Simulation summary

With PBEsol, we obtain for a film, in (100) orientation, of PdAgF4 (about 11 Å thick ({110} on the underlying tetragonal axes), with Br for the outermost F) a work function of 5.4 eV.

With r2SCAN+SOC, we obtain for an In-for-Bi substitution (In_Bi) in Zr2BiAs (space group P63/mmc, hexagonal) (1 in 8) (remark: doubtful: it includes the strain energy of another functional's geometry) a substitution energy of 1.1 eV.